We ran DFT-PBEsol on Sr2PbO4-type cadmium stannate (+3.6% shear strain between [001] and [010]) and found that its theoretical minimum direct energy gap is 0.539 eV.
When AsB3O6 (C2) is calculated with mTASK, the theoretical minimum direct energy gap is 6.519 eV.
We ran DFT-HSE06 on NaCaAs (F-43m) and found that its theoretical minimum direct energy gap is 2.373 eV.
We ran LAK on ordered Cs₀.₅Rb₀.₅SrP (P4mm) and found that its theoretical minimum direct energy gap is 1.795 eV.
When sodium aurate (Cmcm) is calculated with PBE0, the theoretical minimum direct energy gap is 4.303 eV.
When Al₇PAs₅Sb (R3m) is calculated with r²SCANh+SOC, the theoretical minimum direct energy gap is 1.491 eV.
When SrCoO₆Br (P312) (+0.5% uniaxial strain along [0001]) is calculated with TASK, the theoretical minimum direct energy gap is 1.587 eV.
When silicon tetraiodide (I-42m) is calculated with mTASK, the theoretical minimum direct energy gap is 4.373 eV.